Simulation summary

Task: estimate the r2SCAN+rVV10 shifted to the HSE06 gap result for CaLaAuTe3 (P21/m).
Answer: refractive index at 589 nm (along b) 3.47, refractive index at 589 nm (at 22° from c) 3.48 and refractive index at 589 nm (at 10° from a) 3.80

Task: estimate the HSE result for sodium cadmium cobalt oxide (Na2CdCoO4) (I-4, #82).
Answer: calculated least direct gap 2.53 eV

Q: What does r²SCAN give for the Nb-Ag-Au compound NbAgAu (P4/nmm, #129)?
A: The mean Bader charge (Nb) is 0.53 e, the mean Bader charge (Ag) is 0.07 e and the mean Bader charge (Au) is -0.59 e.

Q: What does r²SCAN give for vanadium molybdenum gallium carbide (V3MoGa2C2) (P3m1, #156)?
A: The shear modulus is 126 GPa, the Young's modulus is 311 GPa, the Poisson ratio is 0.23, the density is 7.05 g/cm³, the hydrostatic bulk modulus is 193 GPa and the universal anisotropy index is 0.27.

Task: estimate the r2SCAN+rVV10 result for In2Sn3Cl8 (C2/m).
Answer: mean Bader basin volume (In) 32.9 Å³, mean Bader basin volume (Sn) 22.1 Å³ and mean Bader basin volume (Cl) 32.9 Å³

Q: What does r2SCAN+rVV10 give for C12H17N3O2S (Pc, #7)?
A: The field gradient Vzz (S) is 21.4 ×10²¹ V/m², the field gradient's asymmetry (S) is 0.43, the quadrupole coupling size (S) is 35.9 MHz and the highest NQR line (S) is 18.5 MHz.

Q: What does r²SCAN give for strontium iridium niobium oxide (Sr2IrNbO6) (C2/m, #12)?
A: The mean Bader basin volume (Sr) is 15.8 Å³, the mean Bader basin volume (Ir) is 12.7 Å³, the mean Bader basin volume (Nb) is 8.8 Å³ and the mean Bader basin volume (O) is 12.2 Å³.

Task: estimate the r²SCAN result for the Co-Ir compound CoIr (C2/m, #12).
Answer: absorption of a small sphere in water (400 to 700 nm) 8.5 μm²/μm³ and absorption of a small sphere in water (700 to 1350 nm) 2.8 μm²/μm³

Task: estimate the r²SCAN result for the La-Ga-Sn compound La5Ga2Sn5 (C2/m, #12).
Answer: interband ε2 (3 eV) 14 and interband ε2 (5 eV) 8.3

Task: estimate the r²SCAN result for lithium iron copper hydride (Li3FeCuH6) (R-3m, #166).
Answer: electron mass (in the ab plane) 0.83 m_e and electron mass (along c) 0.68 m_e

Q: What does r2SCAN+rVV10 give for lithium silver uranium telluride (LiAgUTe3) (Cmcm, #63)?
A: The band centre from the valence band top (filled shells, Te 5s) is -10.64 eV, the electrons per atom (filled shells, Te 5p) is 4.5 and the band centre from the valence band top (filled shells, Te 5p) is -2.07 eV.

Q: What does r²SCAN give for the Cu-Ag compound Cu3Ag (C2/m, #12)?
A: The resistivity times mean free path along worst axis is 7.90 ×10⁻¹⁶ Ω m².